First-principles data

PbAl2ZrO6 in I-42m, No. 121 (at 10 GPa) was studied in PET-OMat-S (machine-learned potential), where its V/N equals 10.1 Å³/atom.

SnSi3C2Ge2 in Cm was studied in GGA-PBE, where its formation energy from the elements equals 0.30 eV/atom.

Within PBE+D3(BJ), 3C-SiC in F-43m, No. 216 (remark: doubtful: it includes the strain energy of another functional's geometry) is found to have a total energy with respect to the Pmma structure of -793.7 meV/atom.

InGaAl2Sb4 in P3m1 (-1% biaxial strain in the (0001) plane) was studied in GGA-PBEsol, where its length of lattice vector a equals 4.360 angstrom, its length of lattice vector c equals 14.56 angstrom, its mass density equals 5.025 g cm⁻³, its average nearest-neighbor distance equals 2.672 angstrom, its minimum distance from Sb to its nearest neighbors equals 2.645 angstrom and its maximum first-shell Sb–neighbour separation r_max equals 2.811 angstrom.

K2Zn3P2Br2 in Ima2 was studied in GGA-PBE, where its formation energy from the elements equals -0.75 eV/atom.

Within r2SCAN meta-GGA, VPt2Si3 in Pmc2_1, No. 26 is found to have a V/N of 14.3 Å³/atom.

Within HSE06@PBE, AlTaO4 in C2/m, No. 12 (-3% biaxial strain in the (001) plane, other dimensions held) is found to have a computed energy band gap of 6.10 eV.

Within GGA-PBE, SnGe3O8 in Pmmm, No. 47 (+1.5% biaxial strain in the (001) plane) is found to have a hole effective mass mh* harmonically averaged over directions of 1.483 m_e, an energy relative to the unstrained structure of 7.888 meV/atom and a mean in-plane stress σ∥ (positive = tensile) of 7.968 GPa.

AuO2F6 in P-1 (+1.5% biaxial strain in the (001) plane) was studied in r²SCAN+D3(BJ), where its computed energy band gap equals 0.00 eV.

B2 NaBr was studied in GGA-PBEsol, where its mass density equals 3.498 g cm⁻³, its average nearest-neighbor distance equals 3.166 angstrom, its length of lattice vector a equals 3.655 angstrom and its minimum nearest-neighbour distance for Na equals 3.166 angstrom. Measurements on NaBr (phase not stated) find a density of 3.2 g/cm³ (298 K, cubic crystals).

TaNb3O8 in P2/m, No. 10 was studied in SevenNet-l3i5 (machine-learned potential), where its G_VRH equals 72.31 GPa and its Young's modulus (Voigt–Reuss–Hill average) equals 194.0 GPa.

HfRuN2 in P-3m1, No. 164 was studied in PET-OMat-S (machine-learned potential), where its C44 equals 120.2 GPa, its Poisson's ratio (Voigt–Reuss–Hill average) equals 0.342, its longitudinal sound speed in the polycrystalline material equals 5.487 km/s, its transverse elastic wave velocity in the polycrystal equals 2.688 km/s and its Debye temperature from elastic constants equals 401.8 K.